First-principles data

With r2SCAN+rVV10, we obtain for Y,Cl-codoped monoclinic ZrO<sub>2</sub> (P21/c) with Y on 3.12% of cation sites and Cl on 1.56% of anion sites (stress-free, one quasi-random Zr31YO63Cl cell) an average Born effective charge of Y of 3.99 e, an average Born effective charge of Zr of 5.29 e, an average Born effective charge of O of -2.65 e and an average Born effective charge of Cl of -1.20 e.
With r2SCAN+rVV10, we obtain for ZrO<sub>2</sub> in the tetragonal P42/nmc structure with Y replacing 12.5% of the cations, charge-balanced by vacancies on 3.12% of the O sites (clamped to the polar phase's (001) plane at -2% biaxial strain, in its own lowest orientation, one quasi-random Zr28Y4O62 cell) an average Born effective charge of Y of 3.99 e, an average Born effective charge of Zr of 5.40 e and an average Born effective charge of O of -2.69 e.